DFT results

[r²SCAN+rVV10] B2BaMnO6 (space group R-3, No. 148): volume = 12 Å3/atom
[r2SCAN] Ca2O8TeW (space group P2, No. 3): volume = 13 Å3/atom
[r2SCAN] barium gadolinium oxide BaGdO3 (space group R-3c, No. 167): volume = 17 Å3/atom
[r2SCAN] hafnium tantalum silicide HfTaSi (space group I4/mmm, No. 139): volume = 18 Å3/atom
[r2SCAN] intermetallic Ta8CoPt7Ga8 (space group F-43m, No. 216): volume = 18 Å3/atom
[r2SCAN] C18InSi17Ta36 (space group P-6m2, No. 187): volume = 14 Å3/atom
[r2SCAN] Ca2Pd2Ga (space group Immm): volume = 22 Å3/atom
[r2SCAN] iridium palladium antimonide Ir3Pd13Sb16 (space group P-3m1, No. 164): volume = 20 Å3/atom
[HSE06] magnesium nickel titanium oxide MgNi7Ti4O16 (space group R-3m, No. 166): volume = 10 Å3/atom
[r2SCAN] terbium zirconium nitride Tb4Zr2N5 (space group R-3m, No. 166): volume = 15 Å3/atom
[r2SCAN] C4LiNa3O8 (space group P1, No. 1): volume = 11 Å3/atom
[r2SCAN] molybdenum nickel boride MoNi10B3 (space group Fm-3m, No. 225): volume = 10 Å3/atom
[r2SCAN] calcium cobalt silicide CaCo2Si2 (space group I4/mmm, No. 139): volume = 15 Å3/atom
[r2SCAN] intermetallic Pd5Pb (space group C2/m, No. 12): volume = 16 Å3/atom
[r2SCAN] NaLi5Cu3Sn3 (space group P3m1): volume = 16 Å3/atom
[r2SCAN] titanium molybdenum selenide Ti4MoSe4 (space group I4/m, No. 87): volume = 18 Å3/atom
[r2SCAN] lutetium iron phosphide LuFe2P2 (space group I4/mmm, No. 139): volume = 13 Å3/atom
[r2SCAN] hafnium telluride Hf5Te4 (space group I4/m, No. 87): volume = 24 Å3/atom
[r²SCAN+U] Ca16LaCu31O64 (space group P-1): volume = 11 Å3/atom
[r2SCAN] P32PtSi8Sn8Zn15 (space group P-4, No. 81): volume = 21 Å3/atom
[r2SCAN] intermetallic Os2GaAl3 (space group Amm2, No. 38): volume = 14 Å3/atom
[r²SCAN+rVV10] Bi22GeIn24Te (space group Pmm2, No. 25): volume = 30 Å3/atom
[HSE06+D3] mercury indium aluminum sulfide HgInAlS4 (space group I-4, No. 82): volume = 23 Å3/atom
[r2SCAN] spinel CdGa2O4 (space group Fd-3m): volume = 11 Å3/atom